Within HSE06, triclinic BiO₁₀SbSr₂V₂ (P1) is found to have a volume of 16.1 Å³ per atom.

monoclinic BrCsF₂Sn (010) (Cm) (3.6 Å film) was studied in PBEsol, where its specific surface energy equals 0.12 J/m2.

Within r2SCAN, the (10-10) surface of Y2Rh3Si (P63/mmc) (9.5 Å film) is found to have an average nearest-neighbor distance of 2.590 angstrom, a vertical distance between the film's topmost and bottommost nuclei of 8.207 angstrom and a min. internuclear distance of 2.437 angstrom.

Within r2SCAN, a hafnium dopant on an yttrium site (HfY) (next to 2 Al and 6 Zn) in orthorhombic AlY₄Zn₃ (Pmmm) (1 in 16) is found to have an electronic density of states near the Fermi level (within about 0.4 eV) of 0.668 states/eV per atom.

Ti2InGa (P4/mmm) was studied in r2SCAN+SOC, where its electronic density of states near the Fermi level (within about 0.4 eV) equals 0.675 states/eV per atom.

orthorhombic MoNi₄Ru₆Ta₅ (Fmm2) was studied in PBEsol, where its volume equals 14.1 Å³ per atom.

Within HSE06, tetragonal Hg₄MgSe₅ (100) (I-4m2) (8.7 Å film) is found to have an EA of 4.46 eV.

Within HSE06, PbCdSn2S4 (Imma) (remark: doubtful: it includes the strain energy of another functional's geometry) is found to have a formation energy of -0.42 eV per atom.

SnGe3Se8 (C2) was studied in PBEsol, where its K0 equals 17 GPa.

Within optPBE-vdW, Mg7ZnSeTe7 (Pmm2) is found to have a computed bandgap energy of 1.76 eV.

Within SevenNet-l3i5 (machine-learned potential), a gallium dopant on a mercury site (GaHg) (site 3 of 4) in trigonal CdHg₂Te₃ (P3m1) (1 in 12) is found to have a substitutional energy of -0.25 eV.

A neutral zirconium vacancy defect (Va_Zr) (11-fold site) in trigonal Sb₂VZr₆ (P31m) (27-atom cell, from the pure elements) was studied in LDA (remark: doubtful: it includes the strain energy of another functional's geometry), where its defect formation enthalpy ΔHf equals 3.02 eV.

Within r2SCAN, a film with its surfaces parallel to the (10-10) planes of Al₂In₃Ti₃ (about 13 Å thick (on the ordered crystal's own axes), with Sn for the outermost Al) is found to have an electronic density of states near the Fermi level (within about 0.2 eV) of 0.626 states/eV per atom.

A neutral cadmium antisite on the zinc site (CdZn) (next to 1 Se and 3 Te) in monoclinic Cd₂SeTe₃Zn₂ (Pm) (32-atom cell) was studied in r2SCAN, where its computed maximum bandgap in the neighbourhood of the Fermi energy equals 1.257 eV and its computed energy of the lowest unoccupied state relative to the highest occupied state equals 1.257 eV.

A sodium dopant on a lead site (NaPb) (site 2 of 7) in monoclinic Pb₇S₃Se₃Te (Cm) (1 in 21) was studied in MACE-MPA-0 (machine-learned potential), where its substitutional energy equals -0.92 eV.

cubic NiY₂Zn (110) (Fm-3m) (4.8 Å film) was studied in r2SCAN, where its electronic density of states near the Fermi level (within about 0.2 eV) equals 0.966 states/eV per atom.

Within PBEsol, monoclinic AsBa₂GaSn (100) (P2₁/m) (22.6 Å film) is found to have a work function φ of 2.99 eV.

Within SevenNet-l3i5 (machine-learned potential), monoclinic Ge₃O₈Zr (P2) is found to have a formation energy of -1.97 eV per atom.

Within mBEEF, monoclinic Ag₂Al (Cm) is found to have an electronic density of states near the Fermi level (within about 0.2 eV) of 0.248 states/eV per atom.

Within PBEsol, a palladium dopant on a silver site (PdAg) in tetragonal AgCu₆Pt (P4/mmm) (1 in 4) is found to have an electronic density of states near the Fermi level (within about 0.4 eV) of 0.312 states/eV per atom.

Within PBEsol, tetragonal BaIn₂IrPd (100) (P4/nmm) (4.7 Å film) is found to have a specific surface energy of 0.70 J/m2.

Within HSE06, rhombohedral Au₄Ca₂MgSr (10-10) (R-3m) (5.7 Å film) is found to have a work function φ of 3.01 eV.

Within HSE06, a neutral boron interstitial defect (Bᵢ) in orthorhombic PtRh₂Zr₅ (Fmmm) (32-atom cell) is found to have an electronic density of states near the Fermi level (within about 0.4 eV) of 0.798 states/eV per atom.

Within PBEsol, a neutral Al-on-Ge antisite in Y3PtAl3Ge2 (P-62m) (27-atom cell) is found to have an electronic density of states near the Fermi level (within about 0.4 eV) of 0.375 states/eV per atom.